{"formula": "Rh4Co5", "sg": "I4/mmm, #139", "xc": "rev-vdW-DF2", "magnetic moment [μB/atom]": 0.99}
{"formula": "Sc3RuPd2", "sg": "P4/mmm", "case": "neutral Pd vacancy, 24-atom cell, from the pure elements", "xc": "PET-MAD-S 1.6 (machine-learned potential)", "formation energy [eV]": 2.47}
{"formula": "Sr2MgRh4As3", "sg": "C222, #21", "case": "substitutional Ru on the Rh site (RuRh) (site 2 of 3), 1 in 12", "xc": "HSE06", "remark": "doubtful: it includes the strain energy of another functional's geometry", "substitution energy [eV]": 0.39}
{"formula": "BaSbAsO6(11-20) surface", "sg": "P312, #149", "case": "10.3 Å film", "xc": "BEEF-vdW", "theoretical smallest direct gap [eV]": 2.575}
{"formula": "SnGeSe3", "sg": "P-31m", "case": "Al substituting for Sn, 1 in 6", "xc": "HSE06", "remark": "doubtful: it includes the strain energy of another functional's geometry", "substitution energy [eV]": -1.52}
{"formula": "Zn2InAl3O8", "sg": "P1, #1", "case": "substitutional Ti on the Al site (TiAl) (site 3 of 3), 1 in 6", "xc": "r2SCAN", "remark": "doubtful: the moment doesn't fit the electron count, so bands are partly filled on this k-mesh", "net spin moment of the cell [μB]": 0.695, "largest spin moment on one atom [μB]": 0.581}
{"formula": "MgZn3S4", "sg": "Cm, #8", "case": "substitutional Ga on the Zn site (GaZn) (site 1 of 3), 1 in 12", "xc": "HSE06", "remark": "doubtful: it includes the strain energy of another functional's geometry", "substitution energy [eV]": 1.89}
{"formula": "ZnGeTe", "sg": "P3m1, #156", "xc": "WC", "density of states within about 0.4 eV of the Fermi level [states/eV per atom]": 0.380}
{"formula": "Mg3BN3", "sg": "P4/mmm, #123", "case": "substitutional Pt on the B site (PtB), 1 in 8", "xc": "PBEsol+SOC", "net spin moment of the cell [μB]": 1.088, "largest spin moment on one atom [μB]": 0.577, "largest orbital moment on one atom, in size [μB]": 0.080}
{"formula": "IrCu3", "sg": "P6_3/mmc, #194", "xc": "PBEsol", "remark": "without LO-TO splitting", "highest zone-center phonon [cm-1]": 259}
{"formula": "Fe2ZrO5", "sg": "Cmcm, #63", "case": "neutral O vacancy defect (VO) (next to 2 Fe and 1 Zr), 48-atom cell, from the pure elements", "xc": "r2SCAN+rVV10", "remark": "doubtful: it includes the strain energy of another functional's geometry", "formation energy [eV]": 4.58}
{"formula": "Co3Ni2O8", "sg": "C2/m, #12", "case": "neutral O vacancy defect (VO) (next to 3 Co), 26-atom cell", "xc": "r2SCAN", "remark": "doubtful", "density of states within about 0.4 eV of the Fermi level [states/eV per atom]": 0.452, "spin polarisation near the Fermi level [%]": 7.45, "net spin moment of the cell [μB]": 10.24, "largest spin moment on one atom [μB]": 1.591}